P42/nmc tetragonal ZrO₂, Zn on 9.38% of cation sites, compensating O vacancies on 4.69% of O sites, zero stress, one Zr₂₉Zn₃O₆₁ special quasirandom structure (SQS)
functional: HSE
remark: not checked against measurements; the tetragonal cell is distorted, and is tetragonal only on average
calculated electronic band gap (counting any defect levels): 5.3 eV